DFT results

Formula, Space group, System, Method, Remark, Result
Rb2KTlCl4, P2/m, -, HLE16, -, "orientationally averaged electronic relative permittivity εr,∞ 2.183; long-wavelength index of refraction (isotropic average) 1.478"
Zn₂Cd₂S₃Se, "Pmm2, No. 25", -, DFT-PBEsol, doubtful, "orientationally averaged electronic relative permittivity εr,∞ 6.652; long-wavelength index of refraction (isotropic average) 2.579"
TiMgTeO₆, "P312, No. 149", -, DFT (LDA), -, "orientationally averaged electronic relative permittivity εr,∞ 4.571; long-wavelength index of refraction (isotropic average) 2.138; birefringence (ne − no) -0.410"
Zn₅MgO₆, "P31m, No. 157", -, DFT-PBEsol, doubtful, "orientationally averaged electronic relative permittivity εr,∞ 4.652; orientation-averaged phonon thermal conductivity at 300 K 27.84 W/mK; κL (⊥ c, 300 K) 26.76 W/mK; c-axis lattice thermal conductivity at 300 K 29.99 W/mK; mean phonon thermal conductivity κph at 300 K, excluding phonon-isotope scattering 30.13 W/mK; long-wavelength index of refraction (isotropic average) 2.157"
Al₃LuO₆, "R3, No. 146", -, DFT (r2SCAN), -, "orientationally averaged electronic relative permittivity εr,∞ 3.447; long-wavelength index of refraction (isotropic average) 1.857; birefringence (ne − no) -0.033"
Au₂RbCs₃HCl, "Pm, No. 6", -, DFT-PBEsol, -, "orientationally averaged electronic relative permittivity εr,∞ 3.478; long-wavelength index of refraction (isotropic average) 1.865"
SrCaMgAsBi, "Cmc2₁, No. 36", -, DFT-PBEsol, doubtful, "orientationally averaged electronic relative permittivity εr,∞ 11.09; long-wavelength index of refraction (isotropic average) 3.330"
Ga₂Fr₂P₂O, "C2/m, No. 12", -, DFT-PBEsol, doubtful, "orientationally averaged electronic relative permittivity εr,∞ 6.924; long-wavelength index of refraction (isotropic average) 2.631"
Cd₂Si₂P₃Bi, "C2, No. 5", -, r2SCAN+D3(BJ)-ATM, doubtful, "orientationally averaged electronic relative permittivity εr,∞ 12.26; long-wavelength index of refraction (isotropic average) 3.501"
LaK₃Br₆, "C2/m, No. 12", -, r2SCAN+D3(BJ)-ATM, -, "orientationally averaged electronic relative permittivity εr,∞ 2.615; long-wavelength index of refraction (isotropic average) 1.617"
Al₂B₃N₅, "I4̄m2, No. 119", at 2 GPa, AM05, -, "orientationally averaged electronic relative permittivity εr,∞ 4.771; long-wavelength index of refraction (isotropic average) 2.184; birefringence (ne − no) -0.022"
Ga₄P₃As, "P3m1, No. 156", -1% biaxial strain in the (11-20) plane, r2SCAN+D4, doubtful, "orientationally averaged electronic relative permittivity εr,∞ 9.510; long-wavelength index of refraction (isotropic average) 3.084"
Ca₂PoTe, "P4/mmm, No. 123", -, DFT-PBEsol, doubtful, "orientationally averaged electronic relative permittivity εr,∞ 7.386; long-wavelength index of refraction (isotropic average) 2.718"
Ag₂B₂S₃Se, "C2, No. 5", -, DFT-PBEsol, -, "orientationally averaged electronic relative permittivity εr,∞ 8.568; long-wavelength index of refraction (isotropic average) 2.927"
SnBa₂S₃, "C2/c, No. 15", -, DFT (r2SCAN), -, "orientationally averaged electronic relative permittivity εr,∞ 5.920; long-wavelength index of refraction (isotropic average) 2.433"
In2AlGaP3As, Cm, -0.5% biaxial strain in the (010) plane, DFT-PBEsol, doubtful, "orientationally averaged electronic relative permittivity εr,∞ 10.85; long-wavelength index of refraction (isotropic average) 3.295"
Ga2AlAsSe2S, Cm, -, DFT-PBEsol, doubtful, "orientationally averaged electronic relative permittivity εr,∞ 7.998; long-wavelength index of refraction (isotropic average) 2.828"
In4Al3P6Sb, Cm, -, DFT-PBEsol, doubtful, "orientationally averaged electronic relative permittivity εr,∞ 10.55; long-wavelength index of refraction (isotropic average) 3.247"
Al₃In₂PAs₄, "I4̄m2, No. 119", +3.6% shear strain between [001] and [100], DFT-PBEsol, doubtful, "orientationally averaged electronic relative permittivity εr,∞ 10.99; long-wavelength index of refraction (isotropic average) 3.315"
Cs2GeF2Cl4, I4/mmm, +2% biaxial strain in the (001) plane, DFT (r2SCAN), -, "orientationally averaged electronic relative permittivity εr,∞ 2.404; long-wavelength index of refraction (isotropic average) 1.550; birefringence (ne − no) -0.058"
InLiKCsCl₆, "P3m1, No. 156", -, DFT (LDA), -, "orientationally averaged electronic relative permittivity εr,∞ 2.878; long-wavelength index of refraction (isotropic average) 1.696; birefringence (ne − no) 0.006"
Mo₂BaK₂O₈, "R3̄m, No. 166", -1% uniaxial strain along [1-100], r2SCAN+D3(BJ)-ATM, -, "orientationally averaged electronic relative permittivity εr,∞ 2.948; long-wavelength index of refraction (isotropic average) 1.717"
Sr₂SF₂, "I4/mmm, No. 139", -, r2SCAN+D4, -, "orientationally averaged electronic relative permittivity εr,∞ 3.411; long-wavelength index of refraction (isotropic average) 1.847; birefringence (ne − no) -0.113"
YNa₂SbTe₄, "P2/m, No. 10", -, r2SCAN+D3(BJ)-ATM, -, "orientationally averaged electronic relative permittivity εr,∞ 9.462; long-wavelength index of refraction (isotropic average) 3.076"
Te₂SeSO₈, "Cm, No. 8", -, HLE16, -, "orientationally averaged electronic relative permittivity εr,∞ 4.060; long-wavelength index of refraction (isotropic average) 2.015"
In₃Sc₂YN₆, "P3̄m1, No. 164", -, DFT-PBEsol, doubtful, "orientationally averaged electronic relative permittivity εr,∞ 10.32; orientation-averaged phonon thermal conductivity at 300 K 7.811 W/mK; κL (⊥ c, 300 K) 8.591 W/mK; c-axis lattice thermal conductivity at 300 K 6.250 W/mK; mean phonon thermal conductivity κph at 300 K, excluding phonon-isotope scattering 7.814 W/mK; long-wavelength index of refraction (isotropic average) 3.213"
ZrBaN₂, "I4̄2d, No. 122", -, DFT (LDA), -, "orientationally averaged electronic relative permittivity εr,∞ 6.922; long-wavelength index of refraction (isotropic average) 2.631; birefringence (ne − no) -0.139"
Ta₂LiKO₆, "Fm3̄m, No. 225", -, DFT (r2SCAN), -, "orientationally averaged electronic relative permittivity εr,∞ 4.799; long-wavelength index of refraction (isotropic average) 2.191; birefringence (ne − no) 0.000"
Zn₂MgBeTe₄, "P4̄2m, No. 111", -, PBEsol+U+D3(BJ)-ATM, -, "orientationally averaged electronic relative permittivity εr,∞ 7.656; long-wavelength index of refraction (isotropic average) 2.767; birefringence (ne − no) 0.000"
YMg₂SbO₆, "R3̄, No. 148", on the lattice of Mg2BiSbO6, EV93, -, "orientationally averaged electronic relative permittivity εr,∞ 3.405; long-wavelength index of refraction (isotropic average) 1.845; birefringence (ne − no) 0.029"
ScHgRbF₆, "P312, No. 149", -, DFT (LDA), -, "orientationally averaged electronic relative permittivity εr,∞ 2.285; long-wavelength index of refraction (isotropic average) 1.512; birefringence (ne − no) -0.129"
Ru₃As₇P₅, "P1, No. 1", -, DFT-PBEsol, doubtful, "orientationally averaged electronic relative permittivity εr,∞ 20.80; long-wavelength index of refraction (isotropic average) 4.561"